Simulation summary

GGA-PBE predicts that ZrVW in Imma (biaxially strained by -0.5% in the (001) plane) has an atomic volume of 17.5 Å³ per atom. GGA-PBEsol predicts that CrTaO4 in I4_1md (NSP calculation) has an E − E(FM start) of 918.2 meV per Cr atom. PET-OMat-S (machine-learned potential) gives Ta3Cu in Pm-3m a formation energy of 0.13 eV atom⁻¹. MACE-MPA-0 (machine-learned potential) predicts that Ni2SnBi in P-6m2 has a bulk modulus K of 89 GPa.